## reaction Hdmap* → dmap* + H* on Ni/Si-terminated NiSi(010) (axes b < a < c), Hdmap: 1-dimethylamino-2-propanol, dmap: 1-dimethylamino-2-propoxide
optB88-vdW//rev-vdW-DF2 results
remark: not checked against measurements
reaction energy (each species adsorbed separately): -1.33 eV

## gaseous GaCl3(OH2), name: aquatrichlorogallium
ωB97M-V without VV10//ωB97X-D3(BJ) results
dipole moment: 4.46 D

## gas-phase protolysis Si(CH3)3(N(CH3)2) + CH3OH → Si(CH3)2(N(CH3)2)(OCH3) + CH4
ωB97M-V//ωB97X-D3(BJ) results
Eckart tunneling factor at the highest transition state (100 °C): 2
Eckart tunneling factor at the highest transition state (200 °C): 1.5
Eckart tunneling factor at the highest transition state (300 °C): 1.3
Eckart tunneling factor at the highest transition state (400 °C): 1.2

## amorphous InGaZnO4 of low density (5.24 g/cm³), 24 Ga atoms, defect-free, quenched sample 4
r2SCAN meta-GGA results
remark: not checked against measurements; a learned potential made the glass
mean initial-state Ga 1s binding-energy shift (of the 22 bonded to 4 O, relative to the mean of all): 0.01 eV

## substrate-free HfO₂ film 6 cation layers thick, cut parallel to the (110) plane of the tetragonal P42/nmc crystal, indexed to lattice parameters 3.6, 3.6 and 5.2 Å, both faces N-substituted, each with 1 × (2 N for 3 O) per 26 Å² cell
r2SCAN+rVV10 results
remark: not checked against measurements; it may have no barrier to the lower form; only metastable; the k-mesh can miss a band edge
electron affinity (from the bulk band edge, mean of both faces): 3.33 eV

## hydroxylated (0001) surface of α-Al₂O₃ at a bridging OH coverage of 15.3 nm⁻², band of the bend of CH bonded to two C and Hf (the 7th highest in wavenumber of 8 such; one mode per cell) at the reacting site after the step O-H* + Hf(MeCp)2Me(OMe) → O-Hf(MeCp)2(OMe)* + CH4, cell area 1.4 nm²
GGA-PBEsol results
remark: such values missed their lab check in r2SCAN+rVV10; the product may have lower forms
harmonic wavenumber: 803 cm-1

## gaseous 1-dimethylamino-2-methyl-2-propanol (Hdmamp), C atom (bonded to O and 3 C), one molecule in free space
r2SCAN+rVV10 results
bond length C-O: 1.43 Å
shortest bond length C-C: 1.52 Å
longest bond length C-C: 1.54 Å

## non-crystalline SiO₂ bearing 4.1 surface OH groups per nm², reaction O-H* + SiMe(OMe)3 → O-SiMe(OMe)2* + MeOH (first ligand exchange), 1.45 nm² supercell
transition-state theory on HSE06-D3(BJ)//r2SCAN+rVV10 with a CCSD(T) cluster correction results
remark: r2SCAN+rVV10 missed its lab check on barriers; one patch of a glass that a learned potential made
log10 of the rate constant of crossing the barrier in s⁻¹ (from the adsorbed state, 100 °C): -6.3
log10 of the rate constant of crossing the barrier in s⁻¹ (from the adsorbed state, 200 °C): -2.4
log10 of the rate constant of crossing the barrier in s⁻¹ (from the adsorbed state, 300 °C): 0.1
log10 of the rate constant of crossing the barrier in s⁻¹ (from the adsorbed state, 400 °C): 1.9

## aqueous half-reaction [VO2(OH)2]⁻ + H2O + H⁺ + e⁻ ⇌ [VO(OH)3(H2O)]⁻
ωB97M-V/SMD//B3LYP-D4 with no outer waters results
remark: this method missed its lab check; the method's mean absolute error on like measurements is 0.49 V
standard reduction potential vs SHE: 0.30 V

## wurtzite Al0.75Sc0.25N with Mg on 4.17% of the cation sites and O on 4.17% of the anion sites, stress-free, one quasi-random Al34Sc12Mg2N46O2 cell, uniform polarization reversal through the layered hexagonal structure
HSE06 on r2SCAN+rVV10 geometries results
remark: not checked against measurements
switching barrier: 111.8 meV per formula unit

## Si, Hf interstitial defect, charge +2, spin 1, about C3v symmetry, nucleus: Si with 4 Si at 2.35 to 2.52 Å and 1 Hf at 2.78 Å, 2.78 Å from the atom with the most spin, mean of 3 alike
DD-PBE0 on HSE06 geometries results
remark: the ground state is unsure; the isotropic part lacks core polarization
isotropic ²⁹Si hyperfine coupling a: 3.06 MHz
axial ²⁹Si hyperfine coupling b (A∥ = a + 2b): -2.16 MHz

## β-Si₃N₄, Mn substituting for Si, charge -2, spin 5/2, about Cs symmetry, nucleus: Si with 4 N at 1.65 to 1.76 Å, 3.04 Å from the atom with the most spin, mean of 2 alike
PBEsol on HSE06 geometries results
remark: the isotropic part lacks core polarization
isotropic ²⁹Si hyperfine coupling a: -6.09 MHz
axial ²⁹Si hyperfine coupling b (A∥ = a + 2b): -0.51 MHz